amorphous In-Ga-Zn oxide (In:Ga:Zn = 1:3:6), Zn atom (with a share of the trapped electrons; neighbours O at 1.99, 2.05 and 2.11 Å; nearest metal Ga at 2.41 Å; 4.47 Å from the defect) at an O vacancy holding one H (charge -1; as H on metal; the missing O was bonded to 1 Ga and 3 Zn; nearest metals Ga at 1.8 Å, Zn at 2.0 Å, Zn at 2.0 Å, Zn at 2.6 Å and In at 3.3 Å); LAK on r2SCAN geometries (remark: such values missed their lab check; a learned potential made the glass; it may ionize in a larger cell; metals trap two of the electrons, and in HSE06 such forms are almost never as stable as charge +1); ⁶⁷Zn quadrupole coupling constant (C_Q): 30.6 MHz; electric field gradient asymmetry parameter: 0.41
InMe3 adsorbed on GaN(0001), with H on three in four of the top Ga atoms, coverage 0.95 per nm², intact; HSE06-D3//r2SCAN+rVV10 (remark: not checked against measurements; the slab has an unscreened polarization field; at best metastable, as a reacted form is lower in r2SCAN+rVV10; a bond of the surface opens); electronic adsorption energy ΔE$_{ads}$, exothermic negative: -1.60 eV
regular Si-Si bond with added 2 H near the interface of Si$_{4}$O$_{5}$N$_{2}$ on Si(001), 0.1 Å into the amorphous Si4O5N2 from interface 2; HSE06 (remark: one site in one model; the passivant doesn't stay bonded at the defect; the defect moves or rebonds away from this site); net spin magnetic moment in charge state +1: 1 μB; largest atomic Hirshfeld spin population, on Si, charge state +1: 0.38 μB
interstitial H near the interface of Al2O3 on Al0.25Ga0.75N(0001), 2.1 Å into the amorphous Al2O3 from interface 2, the N face, (000-1), of Al0.25Ga0.75N against Al2O3, bonded to 1 O at charge +1, bonded to 2 Al at charge -1; HSE06 (remark: one site in one model; its depth differs with its charge; this method missed its lab check; includes rebonding); mass-weighted displacement ΔQ between charge states +1 and -1: 9.7 amu^½ Å
bare Al(111), reaction Si2H6 → SiH3* + SiH3* (dissociative adsorption), 1.10 nm² cell; rev-vdW-DF2//r2SCAN+rVV10 (remark: r2SCAN+rVV10 missed its lab check on barriers; a lower path may exist; other bonds change too); E$_{a}$,rev: 1.14 eV
Ru(0001)-p(2×2)-O (θ = 1/4, hcp sites), surface O atom (bonded to Ru, and to Si of the adsorbate; 0.8 Å above the adsorbate-free surface's top heavy atom) beside reacted SiH3(NEt2) (split into C4H11NSi (on O and Ru) and 2 × H (on Ru)), coverage 0.99 per nm²; r2SCAN ΔSCF on r2SCAN+rVV10 geometries (remark: its lab check passed, but had no case like this; other products may be lower); O 1s BE (vs. E$_{F}$, one-point calibration to experiment): 529.21 eV
amorphous Ga-Zn oxide (Ga:Zn = 1:2), Zn atom (bonded to 4 O at 1.92 to 2.03 Å), defect-free, quenched sample 4; LAK on r2SCAN geometries (remark: such values missed their lab check; a learned potential made the glass; the sign means little, as η is near 1); ⁶⁷Zn quadrupole coupling constant (C_Q): 17.2 MHz
C$_{2}$H$_{4}$ adsorbed on Si$_{0.5}$Ge$_{0.5}$(100) with OH on the Si and H on the Ge of each dimer, on alternate sides of the row, coverage 0.82 per nm², reacted: 1 of its C on 1 Si, 1 of its C on 1 Ge, inserted into a surface bond, and in the surface 1 Ge-Si bond opened; RPBE-D3//r2SCAN+rVV10 (remark: not checked against measurements; one random arrangement of the alloy; other products may be lower); reactive adsorption energy from the gas (negative if exothermic): -1.05 eV
Si-I, Pt–Te complex (Pt$_{Si}$–Te$_{Si}$), in its lowest form at each charge; DD-r2SCAN; relaxation volume in charge state +1 with the Fermi level at the valence band maximum: 11.5 Å^3; relaxation volume for q = +1, E$_{F}$ at the CBM: 8.8 Å^3; lowest (most negative or least positive) strain derivative of the formation energy among defect orientations, (001) biaxial tension, charge state +1, Fermi level at the valence band maximum: -137 meV/%; (dE_f/dε_∥)_max over orientations, (001) biaxial strain, tension positive, q = +1, E$_{F}$ = E$_{VBM}$: -66 meV/%; lowest slope of formation energy vs. tensile strain among defect orientations, uniaxial stress along [110], charge +1, Fermi level at the valence band maximum: -88 meV/%; strain coefficient of the formation energy (tension positive) for uniaxial loading along [110] with free lateral relaxation, most positive over orientations, charge +1, Fermi level at E$_{V}$: 26 meV/%
interstitial H in amorphous In-Sn-Zn oxide (In:Sn:Zn = 1:1:1), 150-atom sample no. 3; DD-PBE0 + transition-state theory with r2SCAN prefactors (remark: a learned potential made the glass; the activation energy is too high, to judge by measurements on In-Ga-Zn oxides); log₁₀ D$_{eff}$ (cm² s⁻¹) at 300 °C, accounting for trapping in charge state -1, with the Fermi level at the conduction-band minimum: -11.9
Ni substituting for Al at the Σ5 (310)[001] symmetric tilt grain boundary in RhAl with the CsCl structure, one solute atom per 0.84 nm²; r2SCAN (remark: not checked against measurements); ΔW$_{sep}$ per solute atom (Rice-Wang), solute at the most stable site of either fracture surface, negative for embrittlement: 0.71 eV; ΔW$_{sep}$ per unit area with the solute on its preferred fracture surface, at the most stable site: 0.14 J/m2; free-surface segregation energy ΔE$_{seg}$^FS in RhAl, relative to the solute on a substitutional bulk site, for the most stable site on either fracture surface (negative = segregation favored): 0.35 eV
amorphous InGaZnO_x (In/Ga/Zn molar ratio 1/2/1), O atom (bonded to 1 In and 2 Ga; 3.10 Å from the defect) at an O vacancy with one H 3.3 Å away (charge -1; as H on metal; the missing O was bonded to 2 Ga and 1 Zn; the metals nearest to the vacant site are In at 1.5 Å, Ga at 1.8 Å, Zn at 2.1 Å, In at 3.2 Å and Ga at 3.3 Å); HSE06 on r2SCAN geometries (remark: such values missed their lab check; a learned potential made the glass; metals trap two of the electrons, and in HSE06 such forms are almost never as stable as charge +1); NQCC C_Q for ¹⁷O: 4.66 MHz